Q: What does r2SCAN+rVV10 give for CsTi3GaSb4 (P6/mmm) (remark: the magnetic order is undecided)?
A: The magnetization M is 0.22 μ_B/atom.

Q: What does vdW-DF3-opt2 give for ZrS3 (P21/m)?
A: The magnetization M is 0.00 μ_B/atom.

Q: What does r2SCAN+rVV10 give for Cs2NiO2 (I4/mmm)?
A: The magnetization M is 0.00 μ_B/atom.

Q: What does r²SCAN give for A15 Nb3Sb?
A: The magnetization M is 0.00 μ_B/atom.

Task: estimate the r2SCAN+rVV10 result for α-P4S7.
Answer: magnetization M 0.00 μ_B/atom

Q: What does r2SCAN+rVV10 give for CsHf3Sn2Bi3 (P6/mmm)?
A: The magnetization M is 0.00 μ_B/atom.

Q: What does r²SCAN give for Ti13Nb3N16 (Pm-3m)?
A: The magnetization M is 0.00 μ_B/atom.

Q: What does r²SCAN give for Nb8Fe9Al7 (R-3m)?
A: The magnetization M is 0.00 μ_B/atom.

Task: estimate the r²SCAN result for LiCa3YMg3SeS7 (R3m).
Answer: magnetization M 0.00 μ_B/atom

Task: estimate the r2SCAN+rVV10 result for TlHo2(AsO4)3 (C2/c) (remark: 4f moments left out).
Answer: magnetization M 0.00 μ_B/atom

Task: estimate the r²SCAN result for Sr2HfSiO6 (Fm-3m).
Answer: magnetization M 0.00 μ_B/atom

Q: What does r2SCAN+rVV10 give for Fe2TiSi (Fm-3m)?
A: The magnetization M is 0.00 μ_B/atom.

Task: estimate the r²SCAN result for SrPt2Si2 (P4/nmm).
Answer: magnetization M 0.00 μ_B/atom

Q: What does r²SCAN give for Ca6GeO8 (Fm-3m)?
A: The magnetization M is 0.00 μ_B/atom.

Q: What does r2SCAN+U give for Sr7CrTa4V4O24 (Cmm2)?
A: The magnetization M is 0.00 μ_B/atom.

Q: What does r²SCAN give for Cu7Ge2 (P21/m)?
A: The magnetization M is 0.00 μ_B/atom.